Simulation summary

We ran MACE-MPA-0 (machine-learned potential) on Ta2WCN2 in Amm2 and found that its Hill-averaged shear modulus G<sub>H</sub> is 131.9 GPa and its Hill-averaged Young's modulus is 349.7 GPa.
When ordered Ga<sub>0.25</sub>Al<sub>0.75</sub>Sb in Pm, No. 6 is calculated with LDA, the Hill-averaged shear modulus G<sub>H</sub> is 32.09 GPa, the Hill-averaged Young's modulus is 80.92 GPa, the ν<sub>H</sub> is 0.261, the hardness (Vickers, empirical estimate) is 4.845 GPa, the speed of sound (longitudinal, polycrystalline) is 4.599 km s⁻¹ and the aggregate shear-wave velocity V<sub>S</sub> is 2.616 km s⁻¹.
When chalcopyrite CdSiAs<sub>2</sub> is calculated with PBE, the Hill-averaged shear modulus G<sub>H</sub> is 30.97 GPa, the Hill-averaged Young's modulus is 79.07 GPa, the elastic stiffness c11 is 91.76 GPa, the elastic stiffness c12 is 42.66 GPa, the elastic stiffness c13 is 46.14 GPa and the elastic stiffness c33 is 77.92 GPa.
We ran PET-MAD-S 1.6 (machine-learned potential) on Al2 B1 Ga3 In2 P8 in Pm, No. 6 and found that its Hill-averaged shear modulus G<sub>H</sub> is 48.32 GPa, its Hill-averaged Young's modulus is 121.0 GPa, its maximum phonon frequency at Γ (simulation cell) is 597.6 1/cm, its excess enthalpy over a mechanical mixture of Amm2 InGa<sub>2</sub>AlP<sub>4</sub> and Amm2 InB<sub>2</sub>AlP<sub>4</sub> is 20.56 meV/atom, its ν<sub>H</sub> is 0.252 and its hardness (Vickers, empirical estimate) is 7.296 GPa.
When antiperovskite Ca3SnO in Pm-3m is calculated with SevenNet-0 (machine-learned potential), the Hill-averaged shear modulus G<sub>H</sub> is 30.52 GPa, the Hill-averaged Young's modulus is 76.93 GPa, the elastic stiffness c11 is 87.42 GPa, the elastic stiffness c12 is 36.52 GPa, the elastic stiffness c44 is 34.47 GPa and the ν<sub>H</sub> is 0.260.
We ran PBEsol on As1 B6 P5 in Cm, No. 8 and found that its Hill-averaged shear modulus G<sub>H</sub> is 156.7 GPa, its Hill-averaged Young's modulus is 356.7 GPa, its ν<sub>H</sub> is 0.138 and its hardness (Vickers, empirical estimate) is 23.66 GPa.
We ran PBEsol on S3 Y2 in Pbcn, No. 60 and found that its Hill-averaged shear modulus G<sub>H</sub> is 25.28 GPa and its Hill-averaged Young's modulus is 68.23 GPa.
We ran PBE on Al2Ga2AsPSb2 in Pm and found that its Hill-averaged shear modulus G<sub>H</sub> is 32.93 GPa, its Hill-averaged Young's modulus is 82.53 GPa, its maximum phonon frequency at Γ (simulation cell) is 358.6 1/cm, its excess enthalpy over a mechanical mixture of Pm AlGaPSb and Pm AlGaAsSb is 2.454 meV/atom, its ν<sub>H</sub> is 0.253 and its hardness (Vickers, empirical estimate) is 4.972 GPa.
We ran PBEsol on L12 Pd<sub>3</sub>Au in Pm-3m, No. 221 and found that its Hill-averaged shear modulus G<sub>H</sub> is 54.88 GPa, its Hill-averaged Young's modulus is 150.7 GPa, its Drude ħω_p (rms average over x, y and z) is 6.435 eV, its ρ<sub>0λ</sub> averaged over transport directions is 6.480 10⁻¹⁶ Ω m², its alloy formation energy referenced to the Fm-3m phases of palladium and gold is -56.31 meV/atom and its ν<sub>H</sub> is 0.373.
When Ge3 S1 Se1 Te1 in Cm, No. 8 is calculated with PET-OMAD-S (machine-learned potential), the Hill-averaged shear modulus G<sub>H</sub> is 25.67 GPa and the Hill-averaged Young's modulus is 64.02 GPa.
Experiment gives CdTe (F-43m) a shear modulus of 14.2 GPa, a Young's modulus of 38 GPa (polycrystal, 298 K), a C11 of 52.5 GPa, a C12 of 36.1 GPa, a C44 of 20.61 GPa (zinc blende, 77 K) and a Poisson's ratio of 0.41 (zincblende). We ran PET-OMat-S (machine-learned potential) on cubic CdTe and found that its Hill-averaged shear modulus G<sub>H</sub> is 12.80 GPa, its Hill-averaged Young's modulus is 34.14 GPa, its elastic stiffness c11 is 44.24 GPa, its elastic stiffness c12 is 29.26 GPa, its elastic stiffness c44 is 18.32 GPa and its ν<sub>H</sub> is 0.334.
When CdHg3Te4 in P-43m is calculated with PET-MAD-S 1.6 (machine-learned potential), the Hill-averaged shear modulus G<sub>H</sub> is 8.21 GPa, the Hill-averaged Young's modulus is 22.97 GPa, the excess enthalpy over a mechanical mixture of F-43m CdTe and F-43m HgTe is 0.323 meV/atom, the ν<sub>H</sub> is 0.399, the speed of sound (longitudinal, polycrystalline) is 2.613 km s⁻¹ and the aggregate shear-wave velocity V<sub>S</sub> is 1.070 km s⁻¹.